Calculated properties

Task: estimate the r2SCAN meta-GGA result for an O atom (bonded to 4 Zn; 2.96 Å from the defect) at an O vacancy holding two H (charge 0; as two H on metals; the missing O was bonded to 1 Ga and 3 Zn; nearest metals Ga at 1.9 Å, Zn at 2.0 Å, Zn at 2.0 Å, Zn at 2.3 Å and Ga at 3.4 Å) in a-In–Ga–Zn–O with cation ratio In:Ga:Zn = 1:3:6 (remark: such values missed their lab check; a learned potential made the glass).
Answer: ¹⁷O C_Q -3.28 MHz and η (EFG) 0.20